{"compound": "non-crystalline MgSiO3", "system": "reaction Mg-O + HF → Mg-F + H-O of one molecule with one Mg-O bond, one site picked for a low TS, d(Mg–O) = 2.03 Å, CN(attacked Mg) = 5 O, CN(leaving O) = 1 Si + 2 Mg, angles to the bond at O = 132°, 134°", "method": "PBE0-D3(BJ) on r2SCAN+rVV10 geometries", "remark": "a learned potential made the glass", "calculated Γ-point band gap of the cell before the molecule is introduced [eV]": 6.43}